Task: estimate the RPBE result for the Σ55 (9-52)[11-2] symmetric tilt grain boundary in fcc Cu (remark: the same calculation in r2SCAN missed its lab check; may depend on the cell's size).
Answer: γ_GB 0.704 J m⁻²